formula & space group & case & method & result \\
\hline
ferroelectric lithium tantalate & - & +3% strain along [0001], no Poisson relaxation & DFT-r2SCAN & energy relative to the unstrained structure 8.125 meV/atom; σ (uniaxial, tension positive) 8.095 GPa \\
delafossite copper aluminum oxide & R-3m, rhombohedral & +0.8% uniaxial deformation along [11-20] & DFT-PBEsol & energy relative to the unstrained structure 0.526 meV/atom; σ (uniaxial, tension positive) 2.113 GPa \\
dehydroxylated pyrophyllite (Al2Si4O11) & P-1 & +2.25% biaxial strain in the (001) plane & SevenNet-0+D3(BJ) (machine-learned potential) & energy relative to the unstrained structure 12.05 meV/atom; average in-plane stress (σ_xx + σ_yy)/2 (tensile > 0) 6.710 GPa \\
SiO2 & Ibam & -3.6% uniaxial strain along [100] & DFT-r2SCAN & energy relative to the unstrained structure 3.159 meV/atom; σ (uniaxial, tension positive) -2.336 GPa \\
B19 WIr & - & +1.5% (100) biaxial strain & PET-OMat-S (machine-learned potential) & energy relative to the unstrained structure 12.16 meV/atom; average in-plane stress (σ_xx + σ_yy)/2 (tensile > 0) 8.275 GPa \\
ordered In0.5Al0.5Sb & P3m1, trigonal & +1.5% (11-20) biaxial strain & DFT-PBEsol & energy relative to the unstrained structure 4.005 meV/atom; average in-plane stress (σ_xx + σ_yy)/2 (tensile > 0) 1.398 GPa \\
CdZn3Hg2S5Se & Cm, monoclinic & +1.2% (001) biaxial strain & Stillinger-Weber (force field) & energy relative to the unstrained structure 2.479 meV/atom; average in-plane stress (σ_xx + σ_yy)/2 (tensile > 0) 1.448 GPa \\
SiSn & P-6m2 & -2% biaxial strain in the (0001) plane & DFT-r2SCAN & energy relative to the unstrained structure 11.13 meV/atom; average in-plane stress (σ_xx + σ_yy)/2 (tensile > 0) -3.401 GPa \\
Nb2W3Mo4 & P-3m1, trigonal & -1% (0001) biaxial strain & PET-MAD-S 1.6 (machine-learned potential) & energy relative to the unstrained structure 3.303 meV/atom; average in-plane stress (σ_xx + σ_yy)/2 (tensile > 0) -3.259 GPa \\
zincblende magnesium selenide & F-43m, cubic & +1.2% (111) biaxial strain & PET-OMAD-S (machine-learned potential) & energy relative to the unstrained structure 1.491 meV/atom; average in-plane stress (σ_xx + σ_yy)/2 (tensile > 0) 0.754 GPa \\
Rb2ZrClI3Br2 & Cm, monoclinic & +2% uniaxial deformation along [001] & DFT-r2SCAN & energy relative to the unstrained structure 0.765 meV/atom; σ (uniaxial, tension positive) 0.299 GPa \\
IrPtSn4 & P4/mmm, tetragonal & -0.8% (001) biaxial strain & r²SCAN+SOC & energy relative to the unstrained structure 1.133 meV/atom; average in-plane stress (σ_xx + σ_yy)/2 (tensile > 0) -1.253 GPa \\
BaCa2SeO6 & R-3 & +1% biaxial strain in the (0001) plane & PET-OMat-S (machine-learned potential) & energy relative to the unstrained structure 2.011 meV/atom; average in-plane stress (σ_xx + σ_yy)/2 (tensile > 0) 2.085 GPa \\
33R-SiC & R3m & +0.5% biaxial strain in the (11-20) plane & DFT-r2SCAN & energy relative to the unstrained structure 0.922 meV/atom; average in-plane stress (σ_xx + σ_yy)/2 (tensile > 0) 2.842 GPa \\
ordered TlCd0.5Zn0.5F3 & P4/mmm, tetragonal & (001) plane strained biaxially by +2.4%, remaining dimensions unchanged & DFT-r2SCAN & energy relative to the unstrained structure 9.048 meV/atom; average in-plane stress (σ_xx + σ_yy)/2 (tensile > 0) 3.610 GPa \\
Ru2Al3 & I4/mmm & +2% uniaxial strain along [100] & PET-OMat-S (machine-learned potential) & energy relative to the unstrained structure 3.472 meV/atom; σ (uniaxial, tension positive) 4.056 GPa \\
As4S3O & P1, triclinic & (001) plane strained biaxially by +3%, remaining dimensions unchanged & r²SCAN+D3(BJ) & energy relative to the unstrained structure 10.76 meV/atom; average in-plane stress (σ_xx + σ_yy)/2 (tensile > 0) 2.399 GPa \\
c-titanium disulfide & - & shear strain of +2.25% between the [110] and [001] directions & GFN1-xTB (tight binding) & energy relative to the unstrained structure 0.747 meV/atom; stress in shear 0.567 GPa \\
rocksalt hafnium nitride & Fm-3m, cubic & -1.2% uniaxial deformation along [111] & PET-MAD-S 1.6 (machine-learned potential) & energy relative to the unstrained structure 1.387 meV/atom; σ (uniaxial, tension positive) -3.004 GPa \\
ordered Mg0.4Zn0.6S0.6Te0.4 & R3m, rhombohedral & +2% strain along [1-100], no Poisson relaxation & AM05 & energy relative to the unstrained structure 2.570 meV/atom; σ (uniaxial, tension positive) 1.629 GPa \\
cubic CaSiO3 perovskite & Pm-3m & +4.5% biaxial strain in the (110) plane & DFT-PBEsol & energy relative to the unstrained structure 55.62 meV/atom; average in-plane stress (σ_xx + σ_yy)/2 (tensile > 0) 20.05 GPa \\
Hg3SeTe2 & I-4m2, tetragonal & -2.25% uniaxial deformation along [100] & BEEF-vdW & energy relative to the unstrained structure 1.765 meV/atom; σ (uniaxial, tension positive) -0.708 GPa \\
PbSiGe2 & C2/m, monoclinic & +2% uniaxial deformation along [010] & DFT-HSE06 & energy relative to the unstrained structure 3.196 meV/atom; σ (uniaxial, tension positive) 1.982 GPa \\
Janus SnSSe & - & +2% uniaxial deformation along [11-20] & DFT (LDA) & energy relative to the unstrained structure 2.725 meV/atom; σ (uniaxial, tension positive) 1.924 GPa \\